Simulation summary

rVV10 run on ZrMoS4 [Pm], +3% biaxial strain in the (001) plane, other dimensions held (remark: without LO-TO splitting) finished: highest zone-center phonon frequency = 356 cm⁻¹
r2SCAN run on VCs2I3F [Immm, No. 71], +3% uniaxial strain along [010] (remark: without LO-TO splitting) finished: highest zone-center phonon frequency = 280 cm⁻¹
PBEsol+U run on BeZnS2 [Pmc21] (remark: without LO-TO splitting) finished: highest zone-center phonon frequency = 582 cm⁻¹
PBEsol+D3 run on CuCNTe [P63mc] (remark: without LO-TO splitting) finished: highest zone-center phonon frequency = 2143 cm⁻¹
r2SCAN run on Sn2GeSi2 [R-3m] (remark: without LO-TO splitting) finished: highest zone-center phonon frequency = 402 cm⁻¹
PBEsol run on Al3Ti6C2N [Cm, No. 8], +2.4% biaxial strain in the (010) plane (remark: without LO-TO splitting) finished: highest zone-center phonon frequency = 693 cm⁻¹
rVV10 run on GaHgCl4 [P-1, No. 2] (remark: without LO-TO splitting) finished: highest zone-center phonon frequency = 367 cm⁻¹
PET-MAD-S 1.6 (machine-learned potential) run on Al2Ga2PN3 [R3m, No. 160] (remark: without LO-TO splitting) finished: highest zone-center phonon frequency = 748 cm⁻¹
PBEsol run on Mo2HfO [Cmmm, No. 65] (remark: without LO-TO splitting) finished: highest zone-center phonon frequency = 449 cm⁻¹
PBEsol run on Mn5Si [Cmmm, No. 65] (remark: without LO-TO splitting) finished: highest zone-center phonon frequency = 389 cm⁻¹
SevenNet-l3i5 (machine-learned potential) run on Ag2MgSiS4 [I-42m, No. 121] (remark: without LO-TO splitting) finished: highest zone-center phonon frequency = 489 cm⁻¹
PBEsol run on Y2ScGa6 [P6/mmm] (remark: without LO-TO splitting) finished: highest zone-center phonon frequency = 295 cm⁻¹